HSE06 predicts that strontium incorporated on the zirconium sublattice in m-ZrO2 (charge -1, spin 1/2, about C1 symmetry, nucleus: Zr with 7 O at 1.98 to 2.34 Å, 2.11 Å from the atom with the most spin) (remark: this charge is never the stable one) has a quadrupole interaction constant eQV_zz/h for zirconium-91 of -42.6 MHz, a η_Q of 0.04, a spin density integrated over the atom's Voronoi cell of -0.014 electrons, an atomic s spin population ρ_s (PAW sphere) of -0.003 electrons and a d-projected spin magnetization within the atom's PAW sphere of -0.011 electrons.